* formation of [Zn(C₆H₁₂NO₄)(H₂O)₂]⁺ from [Zn(H₂O)₆]²⁺ and C₆H₁₂NO₄⁻ with release of 4 H₂O in aqueous solution, ligand, in any protonation state: bicinate: PBE0-D3(BJ)/SMD//B3LYP-D4 with 12 explicit outer waters (remark: the same calculation in ωB97M-V/SMD missed its lab check; the method's mean absolute error on like measurements is 3.3 log units) common logarithm of the equilibrium binding constant at 25 °C 12.2
* RuAl(110) surface carrying 16.0 adsorbed chlorine atoms per nm², with no adsorbates beforehand, removal of one surface atom as RuCl4(g), A = 1.00 nm² per surface cell: RPBE//r2SCAN+rVV10 (remark: not checked against measurements; a rebuilt layer, which a real surface needn't reach; an upper bound; r2SCAN+rVV10's magnetism here may be an artefact) removal energy at the easiest site found, with any ligands taken from the surface 4.04 eV
* Ta (Im3̄m, No. 229), random substitution of tantalum by tungsten, concentration of 25.0 per 100 host sites: DFT (PBEsol) typical W–W nearest-neighbor distance 2.75 Å, typical nearest-neighbor distance from W to Ta 2.76 Å, typical Ta–Ta nearest-neighbor distance 2.79 Å
* Cu(111) with no preadsorbed species, band of the in-plane vibration of H bonded to three Cu (the higher in wavenumber of 2 such; one mode per cell) at the reacting site after the step aniline → NHPh* + H* (aniline dissociates at a bond to H), A_cell = 0.9 nm²: r2SCAN+rVV10 (remark: not checked against measurements; the product may have lower forms) infrared band strength per cell for out-of-plane polarisation 0.1 km/mol
* hexagonal GaN, complex of lithium replacing gallium and oxygen replacing nitrogen (LiGa–ON), spin-polarized, total moment 1 μB at charge state 0 and 0 μB at charge state -1: HISS (remark: such values missed their lab check) PL band width W(0 K) for electron capture by the 0 state 0.50 eV
* zinc-blende GaAs (F4̄3m, No. 216), gallium on the arsenic site (GaAs), spin-polarized, total moment 1 μB at charge state -1 and 0 μB at charge state -2: r2SCAN meta-GGA (remark: such energies were too low in their lab check) Eem for electron capture at q = -1 (vertical, if radiative) 0.21 eV, Franck-Condon photoionization energy for electron release from charge -2 0.54 eV, Eem for hole capture at q = -2 (vertical, if radiative) 0.42 eV, E_abs for hole photoemission to the valence band from q = -1 (vertical) 0.75 eV
* bare β-Si3N4(0001), C atom (in C11H22HfN3; bonded to H, 2 C and Hf; one of 4 alike) of reacted HfCp(NMe2)3 (split into C11H22HfN3 (on N and Si) and H (on N)), coverage 0.67 per nm²: PBEsol ΔSCF on r2SCAN+rVV10 geometries (remark: its lab check passed, but had no case like this; the surface is metastable, as it has a lower form; other products may be lower) C 1s core-level binding energy (CLBE, from the surface's pre-adsorption vacuum level, aligned to one measured peak) 290.33 eV
* amorphous gallium-zinc oxide (5:1 Ga:Zn), O atom (bonded to 3 Ga; 3.38 Å from the defect) at an O vacancy (charge +2; the missing O was bonded to 2 Ga and 1 Zn; nearest metals Zn at 2.1 Å, Ga at 2.4 Å, Ga at 2.6 Å, Ga at 2.9 Å and Ga at 3.2 Å): r2SCAN meta-GGA (remark: such values missed their lab check; a learned potential made the glass) C_Q(¹⁷O) 5.16 MHz, electric-field-gradient (EFG) asymmetry η 0.08
* an O vacancy with added H and OH near the interface of SiO2 on Si0.5Ge0.5(001) strained to Si, 0.3 Å into the Si0.5Ge0.5 from interface 1: r2SCAN meta-GGA (remark: one site in one model; this method missed its lab check) bond length Si-H (q = 0) 1.510 Å, harmonic-approximation Si-H stretch wavenumber ν̃ at q = 0 2017 cm⁻¹, Si-H stretch wavenumber with anharmonic correction, charge 0 1934 cm⁻¹, harmonic Si-D bond-stretching wavenumber, charge state q = 0 1451 cm⁻¹, anharmonic Si-deuterium stretching vibrational frequency in the 0 charge state 1408 cm⁻¹
* amorphous oxide with a metal composition of In:Ga:Zn = 2:3:1, O atom (bonded to 2 In and 1 Ga; 2.97 Å from the defect) at an O vacancy holding two H (charge 0; as two H on metals; the missing O was bonded to 2 In and 2 Ga; nearest metals Ga at 2.2 Å, In at 2.3 Å, In at 2.4 Å, Ga at 2.5 Å and In at 3.4 Å): r2SCAN meta-GGA (remark: such values missed their lab check; a learned potential made the glass) C_Q(¹⁷O) 4.48 MHz, electric-field-gradient (EFG) asymmetry η 0.81
* HfO2 (Pca21), N on O's site, on the O site with 4 Hf neighbours at a mean 2.18 Å, net spin 0 μB at charge +5 and 1 μB at charge +4, in a metastable form at charge +4: r2SCAN meta-GGA (remark: it has rearranged away from the named sites; one charge is never the lowest (negative U); an unsure charge correction; one vibration describes it poorly; a lower structure may be missing; from an extrapolated curve; such values missed their lab check) mean number of phonons emitted (Huang–Rhys factor) on relaxing in charge state +5 from the charge +4 geometry 22
* amorphous HfO₂/amorphous Al₂O₃ heterostructure, O atom (bonded to 1 Al at 1.75 Å and 2 Hf at 2.01 to 2.56 Å; 3.1 Å from the defect's centre; 1.3 Å into the amorphous Al2O3 from the interface) at an O vacancy (charge 0; 0.5 Å into the amorphous Al2O3 from the interface) in a stack: r2SCAN ΔSCF on HSE06 geometries (remark: atoms' shifts narrowly missed their lab check; one small model of the interface) O 1s binding energy shift relative to the average inside the defect-free amorphous Al₂O₃ -0.75 eV